Computed values

Within DFT-r2SCAN, the (331) surface plane of Mn2 Nb1 W1 (space group Fm3̄m, #225) (spin-unpolarized) is found to have a surface energy of 3.02 J/m2. Fe₁₄O₂₁·3H₂O (space group C2, #5) was studied in r2SCAN+U+rVV10, where its net magnetic moment equals 0.00 μB/atom. Within r2SCAN+rVV10, F6 H3 Mo1 N1 (space group Cm, #8) is found to have a density of 3.23 g/cm³, an energy above competing phases of 37 meV/atom and a cohesive energy of 4.02 eV/atom. The (312) surface of Fe4Co4C (space group I4/mmm) was studied in DFT-r2SCAN, where its surface energy equals 2.40 J/m2. B4 Ba1 Be1 O8 (space group P2₁, #4) was studied in DFT-r2SCAN, where its density equals 4.18 g/cm³, its energy above competing phases equals 27 meV/atom and its cohesive energy equals 6.57 eV/atom. Within DFT-r2SCAN, Ge1 Si1 Sn2 (space group Cm, #8) is found to have a volume of 27.8 Å³/atom. Within r2SCAN+rVV10, VSCl (space group C2/m) is found to have a shear modulus of 20 GPa and a Young's modulus of 50 GPa. B2 C1 Gd1 (space group R3̄m, #166) was studied in DFT-r2SCAN, where its density equals 6.85 g/cm³, its energy above competing phases equals 24 meV/atom, its cohesive energy equals 6.53 eV/atom and its states at Fermi level equals 0.23 per eV per atom. Within DFT-r2SCAN, N3 Sc1 V1 Y1 (space group P3m1, #156) is found to have a shear modulus of 146 GPa and a Young's modulus of 353 GPa. Cr1 Na2 Te2 (space group Pnnm, #58) was studied in DFT-r2SCAN, where its formation energy equals -0.77 eV/atom. Si1 Te3 (space group P2₁/c, #14) was studied in r2SCAN+rVV10, where its formation energy equals -0.02 eV/atom. Within r2SCANh, Ba1 In1 Na1 O4 Zn1 (space group I4̄, #82) is found to have a calculated band gap of 2.86 eV.